DFT results

Task: estimate the harmonic transition-state theory on rev-vdW-DF2 result for the reaction H2O* + Cl* → HCl* + OH* on Al-terminated NiAl(100) (remark: this method missed its lab check on barriers; freeing the products takes more than this barrier; a lower minimum lies just before the saddle; no saddle, and the path may rise further; a reactant or product has no intact minimum).
Answer: log10 of the forward rate constant in s⁻¹ (200 °C, per site at unit coverages) 5.0, log10 of the forward rate constant in s⁻¹ (300 °C, per site at unit coverages) 6.4 and log10 of the forward rate constant in s⁻¹ (400 °C, per site at unit coverages) 7.4

Task: estimate the harmonic transition-state theory on RPBE//rev-vdW-DF2 result for SiClCH₃(ads) → SiCH₃(ads) + Cl(ads) on tetragonal MoSi₂(110) (Mo/Si termination).
Answer: log10 of the forward rate constant in s⁻¹ (200 °C) 12.3, log10 of the forward rate constant in s⁻¹ (300 °C) 12.4, log10 of the forward rate constant in s⁻¹ (400 °C) 12.4 and log10 of the backward rate constant in s⁻¹ (300 °C, per site at unit coverages) 8.4

Q: What does harmonic transition-state theory on r²SCAN+rVV10//rev-vdW-DF2 give for the reaction AlCpCl2* → AlCpCl* + Cl* on Al/Rh-terminated RhAl(110) (remark: the same calculation in rev-vdW-DF2 missed its lab check on barriers; an adsorbate's ring lies on the surface, and has nearly left its metal)?
A: The log10 of the forward rate constant in s⁻¹ (200 °C) is 10.1, the log10 of the forward rate constant in s⁻¹ (300 °C) is 10.5, the log10 of the forward rate constant in s⁻¹ (400 °C) is 10.8 and the log10 of the backward rate constant in s⁻¹ (300 °C, per site at unit coverages) is 9.2.

Q: What does harmonic transition-state theory on rev-vdW-DF2 give for the decomposition SiClOCH(CH$_3$)$_2$* → CH$_3$CH(CH$_3$)O* + SiCl* on Si/Ti-terminated C54-structured TiSi$_2$(131) (axes a < b < c) (remark: this method missed its lab check on barriers)?
A: The log10 of the forward rate constant in s⁻¹ (200 °C) is 8.5, the log10 of the forward rate constant in s⁻¹ (300 °C) is 9.3, the log10 of the forward rate constant in s⁻¹ (400 °C) is 9.8 and the log10 of the backward rate constant in s⁻¹ (300 °C, per site at unit coverages) is 8.8.

Task: estimate the harmonic transition-state theory on optB88-vdW//rev-vdW-DF2 result for the reaction Al(N(CH3)3)* → Al* + N(CH3)3* on Al/Cu-terminated θ-CuAl2(101) (remark: the same calculation in rev-vdW-DF2 missed its lab check on barriers).
Answer: log10 of the forward rate constant in s⁻¹ (200 °C) 6.5, log10 of the forward rate constant in s⁻¹ (300 °C) 7.7, log10 of the forward rate constant in s⁻¹ (400 °C) 8.6 and log10 of the backward rate constant in s⁻¹ (300 °C, per site at unit coverages) 8.6

Q: What does harmonic transition-state theory on rev-vdW-DF2 give for the reaction CHCHCCHCHC* → CHCHCCH* + CHC* on Rh(100) (remark: this method missed its lab check on barriers)?
A: The log10 of the forward rate constant in s⁻¹ (200 °C) is 2.6, the log10 of the forward rate constant in s⁻¹ (300 °C) is 4.5, the log10 of the forward rate constant in s⁻¹ (400 °C) is 5.8 and the log10 of the backward rate constant in s⁻¹ (300 °C, per site at unit coverages) is 1.9.

Q: What does harmonic transition-state theory on RPBE//rev-vdW-DF2 give for CH$_2$CCHCCH* dissociation to CHCCHCCH* + H* at the (100) surface of iridium?
A: The log10 of the forward rate constant in s⁻¹ (200 °C) is 6.9, the log10 of the forward rate constant in s⁻¹ (300 °C) is 8.0, the log10 of the forward rate constant in s⁻¹ (400 °C) is 8.8, the log10 of the backward rate constant in s⁻¹ (300 °C, per site at unit coverages) is 7.1 and the log10 of the reaction probability per collision from the gas (300 °C) is 0.0.

Task: estimate the harmonic transition-state theory on rev-vdW-DF2 result for CH$_3$F* → CH$_3$* + F* on Si-terminated HfSi(210) (b < c < a) (remark: this method missed its lab check on barriers; a structure isn't fully relaxed).
Answer: log10 of the forward rate constant in s⁻¹ (200 °C) 8.5, log10 of the forward rate constant in s⁻¹ (300 °C) 9.5, log10 of the forward rate constant in s⁻¹ (400 °C) 10.1, log10 of the backward rate constant in s⁻¹ (300 °C, per site at unit coverages) -5.8 and log10 of the reaction probability per collision from the gas (300 °C) -0.7

Task: estimate the harmonic transition-state theory on optB88-vdW//rev-vdW-DF2 result for the reaction Co(CH$_3$CH(CH$_3$)NC(CH$_2$)NCH(CH$_3$)CH$_3$)* → Co* + CH$_3$CH(CH$_3$)NC(CH$_2$)NCH(CH$_3$)CH$_3$* on Co/Si-terminated CoSi$_2$(110) (remark: the same calculation in rev-vdW-DF2 missed its lab check on barriers; the saddle has no imaginary mode on a rigid slab; the barrier may be too low, as DFT didn't follow the whole path).
Answer: log10 of the forward rate constant in s⁻¹ (200 °C) 5.7, log10 of the forward rate constant in s⁻¹ (300 °C) 7.1, log10 of the forward rate constant in s⁻¹ (400 °C) 8.0 and log10 of the backward rate constant in s⁻¹ (300 °C, per site at unit coverages) 2.8

Task: estimate the harmonic transition-state theory on r²SCAN+rVV10//rev-vdW-DF2 result for the elementary step *CH$_3$OH → *CH$_3$O + *H over Sc/Si-terminated ScSi(010) (lattice parameters ordered c < a < b) (remark: the same calculation in rev-vdW-DF2 missed its lab check on barriers).
Answer: log10 of the forward rate constant in s⁻¹ (200 °C) 9.6, log10 of the forward rate constant in s⁻¹ (300 °C) 10.1, log10 of the forward rate constant in s⁻¹ (400 °C) 10.4, log10 of the backward rate constant in s⁻¹ (300 °C, per site at unit coverages) -2.6 and log10 of the reaction probability per collision from the gas (300 °C) 0.0

Q: What does harmonic transition-state theory on rev-vdW-DF2 give for the reaction of adsorbed MoF$_5$ with adsorbed Al to give adsorbed MoF$_4$ and adsorbed AlF on Mo(110) pre-covered with 14.3 Al atoms per nm² (1.12 nm² cell) (remark: this method missed its lab check on clean surfaces' barriers; an adsorbed state may be short-lived; it may split as it lands; may be too fast, as any rise to the separated fragments isn't counted)?
A: The log10 of the forward rate constant in s⁻¹ (200 °C, per site at unit coverages) is 7.7, the log10 of the forward rate constant in s⁻¹ (300 °C, per site at unit coverages) is 8.7 and the log10 of the forward rate constant in s⁻¹ (400 °C, per site at unit coverages) is 9.4.

Task: estimate the harmonic transition-state theory on RPBE//rev-vdW-DF2 result for the reaction Ru(acac)2(CO)$_2$* → Ru(CH$_3$C(O)CHC(CH$_2$)O)(acac)(CO)$_2$* + H* on Ru(10$\bar{1}$5) precovered with 5.9 Si per nm² (1.69 nm² cell, acac: acetylacetonate) (remark: may be too fast, as any rise to the separated fragments isn't counted; the reactant is unbound in this method, so this means little).
Answer: log10 of the forward rate constant in s⁻¹ (200 °C) 5.9, log10 of the forward rate constant in s⁻¹ (300 °C) 6.9 and log10 of the forward rate constant in s⁻¹ (400 °C) 7.7

Q: What does harmonic transition-state theory on optB88-vdW//rev-vdW-DF2 give for cleavage of one Al–CH$_3$CH(CH$_2$)CH$_3$ bond in adsorbed Al(CH$_3$CH(CH$_2$)CH$_3$)3 to give Al(CH$_3$CH(CH$_2$)CH$_3$)2* + CH$_3$CH(CH$_2$)CH$_3$* on the mixed-terminated (Al/Sc) Al$_3$Sc(111) slab precovered by 5.4 I atoms per nm² (2.03 nm² cell) (remark: the same calculation in rev-vdW-DF2 missed its lab check on clean surfaces' barriers; the saddle has no imaginary mode on a rigid slab; may be too fast, as any rise to the separated fragments isn't counted)?
A: The log10 of the forward rate constant in s⁻¹ (200 °C) is 1.5, the log10 of the forward rate constant in s⁻¹ (300 °C) is 3.3 and the log10 of the forward rate constant in s⁻¹ (400 °C) is 4.6.

Task: estimate the harmonic transition-state theory on r²SCAN+rVV10//rev-vdW-DF2 result for Co(CH$_2$CHCH$_2$)(CO)$_3$* dissociation to Co(CH$_2$CHCH)(CO)$_3$* and H* on the Co/Si-terminated CoSi(100) surface at a preadsorbed I coverage of 5.1 nm⁻² (1.56 nm² cell) (remark: the same calculation in rev-vdW-DF2 missed its lab check on clean surfaces' barriers; the slab's lower magnetic state isn't used; may be too fast, as any rise to the separated fragments isn't counted).
Answer: log10 of the forward rate constant in s⁻¹ (200 °C) -6.7, log10 of the forward rate constant in s⁻¹ (300 °C) -3.8, log10 of the forward rate constant in s⁻¹ (400 °C) -1.7 and log10 of the reaction probability per collision from the gas (300 °C, if the layer doesn't block it) -17.4

Q: What does harmonic transition-state theory on optB88-vdW//rev-vdW-DF2 give for the reaction Ni(dmap)2* → Ni(dmap)* + dmap* on Ni/Si-terminated NiSi(111) precovered with 5.2 Cl per nm² (1.54 nm² cell, dmap: 1-dimethylamino-2-propoxide) (remark: the same calculation in rev-vdW-DF2 missed its lab check on clean surfaces' barriers; the layer rearranges into a higher form than its reference, and a lower one may exist; the search may have missed a lower arrangement of the layer; a lower path may have been missed; may be too fast, as any rise to the separated fragments isn't counted)?
A: The log10 of the forward rate constant in s⁻¹ (200 °C) is 9.5, the log10 of the forward rate constant in s⁻¹ (300 °C) is 10.1, the log10 of the forward rate constant in s⁻¹ (400 °C) is 10.6 and the log10 of the reaction probability per collision from the gas (300 °C, if the layer doesn't block it) is 0.0.

Task: estimate the harmonic transition-state theory on rev-vdW-DF2 result for C$_2$H$_5$* → CH$_3$* + CH$_2$* on Al-terminated Ni$_2$Al$_3$(10$\bar{1}$1) (remark: this method missed its lab check on barriers).
Answer: log10 of the forward rate constant in s⁻¹ (200 °C) -6.5, log10 of the forward rate constant in s⁻¹ (300 °C) -3.1, log10 of the forward rate constant in s⁻¹ (400 °C) -0.6 and log10 of the backward rate constant in s⁻¹ (300 °C, per site at unit coverages) -7.7

Task: estimate the harmonic transition-state theory on r²SCAN+rVV10//rev-vdW-DF2 result for the TaSi$_2$(10$\bar{1}$2) surface reaction TaCl$_5$* → TaCl$_4$* + Cl* (Si-terminated slab, 11.8 at./nm² of preadsorbed Si) (1.53 nm² cell) (remark: the same calculation in rev-vdW-DF2 missed its lab check on clean surfaces' barriers; a ligand has nearly left the adsorbed molecule; may be too fast, as any rise to the separated fragments isn't counted).
Answer: log10 of the forward rate constant in s⁻¹ (200 °C) 12.2, log10 of the forward rate constant in s⁻¹ (300 °C) 12.3 and log10 of the forward rate constant in s⁻¹ (400 °C) 12.3

Task: estimate the harmonic transition-state theory on optB88-vdW//rev-vdW-DF2 result for SiH$_2$Cl$_2$(ads) → SiH$_2$Cl(ads) + Cl(ads) on WSi$_2$(112) (tetragonal, Si termination, W precoverage 18.5 nm⁻²) (1.24 nm² cell) (remark: the same calculation in rev-vdW-DF2 missed its lab check on clean surfaces' barriers; the surface itself rearranges; an adsorbed state may be short-lived; it may split as it lands; the layer is metastable; only an estimate, as no saddle converged; further bonds break past the saddle).
Answer: log10 of the forward rate constant in s⁻¹ (200 °C) 12.1, log10 of the forward rate constant in s⁻¹ (300 °C) 12.2 and log10 of the forward rate constant in s⁻¹ (400 °C) 12.3

Task: estimate the harmonic transition-state theory on r²SCAN+rVV10//rev-vdW-DF2 result for the reaction ZrCpCl3* + Al(CH3)2Cl* → ZrCpCl2* + Al(CH3)2Cl2* on Al-terminated D023-ZrAl3(110) (remark: the same calculation in rev-vdW-DF2 missed its lab check on barriers; further bonds break past the saddle).
Answer: log10 of the forward rate constant in s⁻¹ (200 °C, per site at unit coverages) 1.1, log10 of the forward rate constant in s⁻¹ (300 °C, per site at unit coverages) 3.0, log10 of the forward rate constant in s⁻¹ (400 °C, per site at unit coverages) 4.3 and log10 of the backward rate constant in s⁻¹ (300 °C, per site at unit coverages) 1.7

Task: estimate the harmonic transition-state theory on optB88-vdW//rev-vdW-DF2 result for the reaction Ni(CH2CHCH2)(Cp)* → Ni(CH2CHCH2)* + (Cp)* on Ni-terminated δ-Ni2Si(100) (axes b < a < c) precovered with 1.9 CH2CHCH2 per nm² (1.05 nm² cell) (remark: the same calculation in rev-vdW-DF2 missed its lab check on clean surfaces' barriers; the layer rearranges into a higher form than its reference, and a lower one may exist; an adsorbate's ring lies on the surface, and has nearly left its metal; may be too fast, as any rise to the separated fragments isn't counted).
Answer: log10 of the forward rate constant in s⁻¹ (200 °C) 11.3, log10 of the forward rate constant in s⁻¹ (300 °C) 11.6 and log10 of the forward rate constant in s⁻¹ (400 °C) 11.9

Q: What does harmonic transition-state theory on optB88-vdW//rev-vdW-DF2 give for the reaction SiHCl3* → SiHCl2* + Cl* on Si-terminated MnP-type RhSi(011) (axes b < a < c) precovered with 3.8 PF3 per nm² (1.58 nm² cell) (remark: the same calculation in rev-vdW-DF2 missed its lab check on clean surfaces' barriers; may be too fast, as any rise to the separated fragments isn't counted)?
A: The log10 of the forward rate constant in s⁻¹ (200 °C) is -2.3, the log10 of the forward rate constant in s⁻¹ (300 °C) is 0.2, the log10 of the forward rate constant in s⁻¹ (400 °C) is 1.9 and the log10 of the reaction probability per collision from the gas (300 °C, if the layer doesn't block it) is -11.3.

Task: estimate the harmonic transition-state theory on RPBE//rev-vdW-DF2 result for the reaction SiIOH* → SiOH* + I* on Si-terminated Mo5Si3(110).
Answer: log10 of the forward rate constant in s⁻¹ (200 °C) 8.6, log10 of the forward rate constant in s⁻¹ (300 °C) 9.3, log10 of the forward rate constant in s⁻¹ (400 °C) 9.8 and log10 of the backward rate constant in s⁻¹ (300 °C, per site at unit coverages) 4.9

Q: What does harmonic transition-state theory on optB88-vdW//rev-vdW-DF2 give for the formation of CH$_3$* and SiH$_3$* from SiH$_3$CH$_3$* on the Si-terminated (10$\bar{1}$2) face of NbSi$_2$ precoated with silicon at 13.7 at./nm² (1.53 nm² cell) (remark: the same calculation in rev-vdW-DF2 missed its lab check on clean surfaces' barriers; the layer has a lower arrangement that the search missed)?
A: The log10 of the forward rate constant in s⁻¹ (200 °C) is -6.9, the log10 of the forward rate constant in s⁻¹ (300 °C) is -3.8, the log10 of the forward rate constant in s⁻¹ (400 °C) is -1.7 and the log10 of the reaction probability per collision from the gas (300 °C) is -14.8.

Task: estimate the harmonic transition-state theory on optB88-vdW//rev-vdW-DF2 result for CFO* dissociation to CO* + F* at the (111) surface of platinum (remark: the same calculation in rev-vdW-DF2 missed its lab check on barriers).
Answer: log10 of the forward rate constant in s⁻¹ (200 °C) 9.8, log10 of the forward rate constant in s⁻¹ (300 °C) 10.3, log10 of the forward rate constant in s⁻¹ (400 °C) 10.7 and log10 of the backward rate constant in s⁻¹ (300 °C, per site at unit coverages) 8.8